Computed values

Crystal & Space group & Case & Method & Remark & Result \\
\hline
amorphous HfO$_2$ surface with 6.7 nm⁻² OH, modified by OH→Cl replacement at 6.7 nm⁻² & - & recoil ejection of HfCl from the surface, outward normal recoil of the entire HfCl group, E = 15.26 eV (2 Hf-O + 3 Hf-Cl bonds to the substrate, Hf depth 2.37 Å from the topmost atom), 1.19 nm² lateral cell, 0 K, 1 trajectory, ejected fragment = kicked atoms + ligands carried along − any that split off & r2SCAN molecular dynamics & a learned potential made the glass & kinetic energy associated with the fragment's normal velocity at 158.71 fs 2.52 eV; kinetic energy associated with the fragment's normal velocity at 197.01 fs 1.48 eV; kinetic energy associated with the fragment's normal velocity at 240.72 fs 1.03 eV \\
amorphous gallium-zinc oxide (2:1 Ga:Zn) & - & Ga atom (bonded to 4 O; 2.82 Å from the defect) at an O vacancy holding two H (charge 0; as two H on metals; the missing O was bonded to 3 Ga; nearest metals Ga at 1.8 Å, Ga at 2.1 Å, Ga at 2.2 Å, Zn at 3.4 Å and Ga at 3.5 Å) & HSE06 on r2SCAN geometries & such values missed their lab check; a learned potential made the glass; the sign means little, as η is near 1 & C_Q (e²qQ/h) of ⁷¹Ga 5.5 MHz \\
Al$_3$Sc & Pm$\bar{3}$m & Sb replacing Al & RPBE on r2SCAN geometries & not checked against measurements & solution energy of Sb relative to bulk Sb and bulk Al 0.88 eV \\
W & Im$\bar{3}$m & Mg on W's site at the 1/2⟨111⟩ 71° mixed dislocation, b = 1/2⟨111⟩, ξ ∥ ⟨111⟩, (110) glide plane, defect repeated periodically every 8.2 Å along the line & RPBE on PBEsol geometries & the same calculation in r2SCAN missed its lab check & dislocation binding energy E$_b$ (E$_b$ > 0 means attraction) 0.62 eV \\
hydroxylated α-Al$_2$O$_3$(0001) (15.3 bridging OH/nm²) & - & band of the antisymmetric deformation of CH3 bonded to Al (10 modes per cell) at the reacting site after the step O-SiMe3* + Al2Me6 → O-Al2Me5* + SiMe4 (earlier: SiMe3(NMe2) binds at O-H and loses NMe2 as HNMe2), slab model with a cell area of 1.4 nm² & rev-vdW-DF2 & not checked against measurements; the product may have lower forms & per-cell infrared absorption intensity for light polarized normal to the surface 6.9 km/mol \\
H-covered Si$_{0.5}$Ge$_{0.5}$(100) surface (2×1, 1 H on each dimer atom) & - & etch step H2O2(g) → H2O (near the surface, with no covalent bond to it) + O (on a further Ge and its neighbour Si), with the surface's Ge-Si parted (the first reaction of H2O2 near the Si-Si back bond of (*GeH)(*Si)2SiH), near the site: one Si that starts bonded to Si at 2.35, Ge at 2.38, Ge at 2.40 and Ge at 2.41 Å, 1.22 nm² cell & rev-vdW-DF2//r2SCAN+rVV10 & r2SCAN+rVV10 missed its lab check on barriers; a structure isn't fully relaxed; another bond may react more easily; one random arrangement of the alloy & E(TS) − E(adsorbed reactants) 0.43 eV; E$_{TS}$ (relative to separated reactants) 0.14 eV; activation energy of the reverse reaction 2.50 eV; effective barrier (largest energy rise from an earlier to a later state along the pathway) 0.43 eV \\
free-standing (0001) La$_2$O$_3$ slab (hexagonal, P-3m1) comprising 6 cation layers & - & bare (2×2) cell, 1 Lu_La per 53 Å², dopants in the cation layer beneath the outermost one, indexed on a 3.9 × 3.9 × 6.1 Å cell & PBEsol on r2SCAN+rVV10 geometries & the same calculation in r2SCAN+rVV10 missed its lab check & segregation energy of Lu from the film's middle, negative if favorable -0.233 eV per Lu \\
(101) face of α-cristobalite (SiO$_2$) bearing 4.9 single silanols (≡Si–OH) per square nanometre & - & reaction O-H* + BCl3 + MeNH2 → O-BCl2* + MeNH2·HCl (first ligand exchange), computational cell spanning 1.63 nm^2 & HSE06-D3(BJ)//r2SCAN+rVV10 & r2SCAN+rVV10 missed its lab check on barriers; a barrierless path may exist; a higher saddle may lie on the way; the saddle covers only a later part of the step & forward energy barrier from the beginning of the minimum-energy path 0.21 eV; energy of the transition state with respect to the infinitely separated reactants -2.51 eV; overall energy barrier including desorption (largest rise from any state to a subsequent one) 1.47 eV \\
cleavage of the Si-N bond in Si(OH)$_2$F-NHSiH$_3$ (Si3N4 cluster model) by aqueous F⁻ in the presence of NH$_4$⁺ & - & associative route in 1 M pre-associated etchant with 3 extra explicit solvent waters & ωB97M-V/C-PCM//B3LYP-D4 & this method missed its lab check; the change with temperature is unreliable; ωB97M-V's Si-N barriers are far below those from measured etch rates & per-bond log10 TST rate (rate in s⁻¹) for 1 M preassociated etchant at T = 80 °C 7.3 \\
MoO$_2$Cl on Mo$_3$Si(110) with Si termination and an O precoverage of 8.9 per nm² & - & periodic surface cell of 1.35 square nanometres & RPBE//rev-vdW-DF2 & the same calculation in rev-vdW-DF2 missed its lab check on clean surfaces; the surface itself rearranges; the layer rearranges into a higher form than its reference, and a lower one may exist; the layer has a lower arrangement that the search missed & adsorption energy E$_{ads}$ (negative = bound) -2.51 eV; coverage-induced change in adsorption energy from the clean surface (positive if weaker) 0.42 eV \\
the aqueous oxidation of the In-P bond of In(OH)2(H2O)-PH2 (a cluster model of InP) by Br2 & - & 3 further explicit waters, etchant at 1 mol/L, multistep oxidation & LC-ωPBE-D3(BJ)/SMD//B3LYP-D4 & this method missed its lab check; no saddle was found, so a constrained structure stands in for it; includes the metal's uptake of water; the metal may hold too few waters & free energy of TS1 with respect to the isolated reactants, P-Br bond formation plus Br-Br rupture, 25 °C 7.3 kJ/mol \\
β-Ga2O3 & C2/m & Li on Ga's site next to S on O's site, charge -1, spin 1/2, on the Ga site with 4 O at a mean 1.84 Å and the O site with 3 Ga at a mean 1.91 Å, about Cs symmetry, nucleus: Ga with 4 O at 1.83 to 1.87 Å, 3.29 Å from the atom with the most spin, mean of 2 alike & DD-PBE0 on HSE06 geometries & this charge is never the stable one; the isotropic part lacks core polarization & isotropic hyperfine parameter a(⁶⁹Ga) -11.7 MHz; ⁶⁹Ga anisotropic hyperfine parameter b (A∥ = a + 2b) 0.31 MHz \\
Si & Fd$\bar{3}$m & Mo on Si's site at the Frank partial of interstitial type, Burgers vector 1/3⟨111⟩, line along ⟨110⟩, fault plane (111), core structure: 5/7 ring, with every atom fourfold, one defect per 15.4 Å of line & HSE06 on r2SCAN geometries & the same calculation in r2SCAN missed its lab check & segregation energy to the dislocation with E$_F$ at VBM + 0.19 eV, sign chosen so that positive means attraction 1.75 eV; segregation energy to the dislocation with E$_F$ at VBM + 0.8 eV, sign chosen so that positive means attraction 1.59 eV \\
cubic rocksalt (B1) AlN with lithium and phosphorus substituting 8.33% and 8.33% of the cations, respectively & - & zero stress, one Al$_{40}$Li$_4$P$_4$N$_{48}$ special quasirandom structure (SQS) & r2SCAN+rVV10 & not checked against measurements & lattice parameter a 4.022 Å \\
Y in place of Hf paired with a vacancy of O at the 180° domain wall on (100) in polar orthorhombic (Pca21) HfO2 & - & with the tetragonal pattern reversed and the polar layers in register, charge +1, defect at (0, 0, 0) and (-0.25, -0.25, -0.25) of the non-polar parent's cell, 3-fold O site, one defect per 51 Å² of wall & HSE06 on r2SCAN+rVV10 geometries & not checked against measurements; the defect changes its form as the wall passes; uncorrected for its images' field, which can attract the wall & absolute value of the defect energy difference between the two domains 0.743 eV \\
the aqueous cleavage of the Si-Ge bond of SiH(GeH3)(OH)-GeH3 (a cluster model of SiGe) by water (helped by H3PO4) & - & 3 further explicit waters, etchant at 1 mol/L, direct path with no adduct & LC-ωPBE-D3(BJ)/SMD//B3LYP-D4 & this method missed its lab check; the change with temperature is unreliable; ωB97M-V's barriers for Ge and SiGe are far above those from measured etch rates & log10 of the Eyring rate constant per bond (s⁻¹) at 80 °C and 1 M etchant -5.1; log10 of the Eyring rate constant per bond (s⁻¹) at 160 °C and 1 M etchant -3.8 \\